At the transition-state theory on r2SCAN+rVV10 level, the reaction B-O + HF → B-F + H-O of one molecule with one B-O bond in Si₃₀B₈O₇₂ model of borosilicate glass with four B for every 15 Si (at one 1.36 Å bond picked as typical, with the attacked B bonded to 3 O, and the leaving O to 1 B and 1 Si at an angle of 145° to the bond) (remark: not checked against measurements; the glass is a bond-switching model; the attacked bond doesn't fully break; no tunnelling or back reaction) shows a log10 of the prefactor in s⁻¹ (including the zero-point term, 900 °C) of 12.3.

According to transition-state theory on r2SCAN+rVV10, the reaction Si-OH + NH3 → Si-NH2 + H2O of one molecule with one Si-OH bond in amorphous SiO2 with one OH group to six Si (modelled as Si36O75H6) (at one 1.61 Å bond picked as typical, with the attacked Si bonded to 4 O, and the leaving O to 1 H and 1 Si at an angle of 119° to the bond) (remark: not checked against measurements; the glass is a bond-switching model; no tunnelling or back reaction) has a log10 of the prefactor in s⁻¹ (including the zero-point term, 900 °C) of 13.5.

At the transition-state theory on r2SCAN+rVV10 level, the reaction P=O + H2O → P(OH)-OH of one molecule with one P=O bond in borophosphosilicate glass (BPSG) with 3 B and 2 P atoms per 14 Si atoms (Si₂₈B₆P₄O₇₅ cell) (at one 1.45 Å bond picked as typical, with the attacked P bonded to O at 1.45, O at 1.56, O at 1.57 and O at 1.61 Å, and the double bond's O to 1 P) (remark: not checked against measurements; the glass is a bond-switching model; no tunnelling or back reaction) shows a log10 of the prefactor in s⁻¹ (including the zero-point term, 25 °C) of 14.4, a log10 of the rate constant in s⁻¹ (once the molecule is beside the bond, 400 °C) of 2.0, a log10 of the rate per bond in s⁻¹ (in equilibrium with the gas at 1 bar, 400 °C) of -1.1, a log10 of the prefactor in s⁻¹ (including the zero-point term, 400 °C) of 13.3, a log10 of the rate constant in s⁻¹ (once the molecule is beside the bond, 900 °C) of 6.5 and a log10 of the rate per bond in s⁻¹ (in equilibrium with the gas at 1 bar, 900 °C) of 1.6.

According to transition-state theory on r2SCAN+rVV10, the reaction Si-H + HF → Si-F + H2 of one molecule with one Si-H bond in amorphous SiCN:H with a hydrogen content of 39 at.% (simulation cell Si₃₆N₂₂C₂₈H₅₄) (at one 1.49 Å bond picked as typical, with the attacked Si bonded to 1 H and 3 C, and the leaving H to 1 Si) (remark: not checked against measurements; the glass is a bond-switching model; no tunnelling or back reaction) has a log10 of the prefactor in s⁻¹ (including the zero-point term, 900 °C) of 12.7.

At the transition-state theory on r2SCAN+rVV10 level, the reaction Hf-O + NH3 → Hf-NH2 + H-O of one molecule with one Hf-O bond in amorphous HfSiO₄ network (at one 2.16 Å bond picked as typical, with the attacked Hf bonded to 7 O, and the leaving O to 3 Hf at angles of 90° and 147° to the bond) (remark: not checked against measurements; a learned potential made the glass; other bonds change too; includes the molecule's move from another atom, where it may react more easily; the attacked bond doesn't fully break; no tunnelling or back reaction) shows a log10 of the prefactor in s⁻¹ (including the zero-point term, 25 °C) of 14.0, a log10 of the prefactor in s⁻¹ (including the zero-point term, 400 °C) of 13.4 and a log10 of the prefactor in s⁻¹ (including the zero-point term, 900 °C) of 13.2.

According to transition-state theory on r2SCAN+rVV10, the reaction Si-C + NH3 → Si-NH2 + H-C of one molecule with one Si-C bond in amorphous SiC:H dielectric whose H atomic fraction is 42% (represented by Si₄₀C₄₄H₆₀) (at one 1.9 Å bond picked as typical, with the attacked Si bonded to 4 C, and the leaving C to 2 H and 2 Si at angles of 106°, 108° and 109° to the bond) (remark: not checked against measurements; the glass is a bond-switching model; no tunnelling or back reaction) has a log10 of the prefactor in s⁻¹ (including the zero-point term, 25 °C) of 13.5, a log10 of the rate constant in s⁻¹ (once the molecule is beside the bond, 400 °C) of -14.6, a log10 of the rate per bond in s⁻¹ (in equilibrium with the gas at 1 bar, 400 °C) of -22.4, a log10 of the prefactor in s⁻¹ (including the zero-point term, 400 °C) of 12.8, a log10 of the rate constant in s⁻¹ (once the molecule is beside the bond, 900 °C) of -3.1 and a log10 of the rate per bond in s⁻¹ (in equilibrium with the gas at 1 bar, 900 °C) of -10.5.

At the transition-state theory on r2SCAN+rVV10 level, the reaction Si-CH3 + HF → Si-F + CH4 of one molecule with one Si-CH3 bond in OSG (SiCOH) with one methyl group per three Si atoms (modeled as Si₃₀C₁₀O₅₅H₃₀) (at one 1.83 Å bond picked for a low product, with the attacked Si bonded to 3 O and 1 C, and the leaving C to 3 H and 1 Si at angles of 110°, 111° and 112° to the bond) (remark: not checked against measurements; the glass is a bond-switching model; no tunnelling or back reaction) shows a log10 of the prefactor in s⁻¹ (including the zero-point term, 900 °C) of 13.0.

According to transition-state theory on r2SCAN+rVV10, the reaction Si-C + NH3 → Si-NH2 + H-C of one molecule with one Si-C bond in OSG network (SiCOH) of composition Si₃₂C₁₆O₄₈H₃₂ whose bridging units are 25% CH₂ (at one 1.88 Å bond picked for a low transition state, with the attacked Si bonded to 1 O and 3 C, and the leaving C to 2 H and 2 Si at angles of 103°, 112° and 120° to the bond) (remark: not checked against measurements; the glass is a bond-switching model; no tunnelling or back reaction) has a log10 of the prefactor in s⁻¹ (including the zero-point term, 25 °C) of 14.4, a log10 of the rate constant in s⁻¹ (once the molecule is beside the bond, 400 °C) of 8.0, a log10 of the rate per bond in s⁻¹ (in equilibrium with the gas at 1 bar, 400 °C) of -6.7, a log10 of the prefactor in s⁻¹ (including the zero-point term, 400 °C) of 13.7, a log10 of the rate constant in s⁻¹ (once the molecule is beside the bond, 900 °C) of 10.2 and a log10 of the rate per bond in s⁻¹ (in equilibrium with the gas at 1 bar, 900 °C) of -1.5.